crystal	system	method	remark	result
bare (100) face of TiN	reaction Mo(cht)(CO)3 → C10H7MoO3* + H* (by C-H scission, on the surface's metal atoms; Mo(cht)(CO)3 = tricarbonyl(cycloheptatriene)molybdenum) at a full inhibitor layer of trimethoxy(propyl)silane (bound by Si(nPr)(OMe)3 → SiC5H13O2* + CH3O*; 1.7 per nm²), in-plane cell area 1.78 nm²	optB88-vdW//r2SCAN+rVV10	not checked against measurements; an unconfirmed saddle	apparent barrier (transition state vs. separated reactants) 0.92 eV; reaction barrier from the adsorbed state 1.93 eV; ΔE‡ shift of the TS level by the inhibitor (inhibited − uninhibited, best site on each) 1.38 eV
amorphous SiO2 with 4.1 OH per nm²	reaction O-[C10H23Si]* + MoCl5 → O-MoCl4* + [C10H23Si]Cl at a full inhibitor layer of (dimethylamino)dimethyl(octyl)silane (bound by SiMe2(nOct)(NMe2) + H* → SiC10H23* + C2H7N; 2.8 per nm²), 1.45 nm² cell	HSE06-D3(BJ)//r2SCAN+rVV10	not checked against measurements; one patch of a glass that a learned potential made; the slab has a lower form	apparent barrier (transition state vs. separated reactants) 1.68 eV; reaction barrier from the adsorbed state 2.66 eV; ΔE_rxn (separated reactants → adsorbed products) 0.58 eV; ΔE_rxn (separated reactants → separated products) 0.44 eV
amino-functionalized HfO2(001) (monoclinic phase, μ-NH2 coverage 3.8/nm², μ-OH coverage 3.8/nm²)	reaction MoCl5 → MoCl4* + Cl*, in-plane cell area 1.06 nm²	HSE06-D3(BJ)//r2SCAN+rVV10	r2SCAN+rVV10 missed its lab check on barriers; a higher saddle may lie on the way; an unconfirmed saddle; the saddle may be that of another motion; the slab has a lower form	apparent barrier (transition state vs. separated reactants) -2.16 eV
clean Cu(111)	reaction [C2H3O2]* + HfI4 → I* + [C2H3O2]HfI3* at a full inhibitor layer of acetic acid (bound by AcOH → C2H3O2* + ½ H2; 6.7 per nm²), in-plane cell area 1.48 nm²	r2SCAN+rVV10	not checked against measurements; the top may be a constrained point on the way into the layer	apparent barrier (transition state vs. separated reactants) -0.24 eV
clean W(110)	reaction [C6H5N]H* + MoO2(acac)2 → [C6H5N]MoO2(acac)* + Hacac (MoO2(acac)2 = bis(acetylacetonato)dioxomolybdenum) at a full inhibitor layer of aniline (bound by aniline → C6H6N* + ½ H2; 2.7 per nm²), in-plane cell area 1.48 nm²	optB88-vdW//r2SCAN+rVV10	not checked against measurements; from a constrained structure, not a true saddle	apparent barrier (transition state vs. separated reactants) -1.05 eV; reaction barrier from the adsorbed state 1.61 eV
clean Ru(0001)	reaction [C4H9S]* + TaCl5 → Cl* + [C4H9S]TaCl4 at a full inhibitor layer of butanethiol (bound by BuSH → C4H9S* + ½ H2; 5.7 per nm²), in-plane cell area 1.57 nm²	r2SCAN+rVV10	not checked against measurements; from a constrained structure, not a true saddle; the top may be a constrained point on the way into the layer	apparent barrier (transition state vs. separated reactants) 1.44 eV